Calculated properties

RbCrS2O8 (space group #147), vanadium-for-S substitution, 1 in 6
functional: hybrid DFT (HSE06)
lattice constant a: 4.909 Å
lattice constant c: 8.523 Å
mean distance from the doped site to its 4 nearest neighbours: 1.693 Å
change in volume per atom: 2.921 %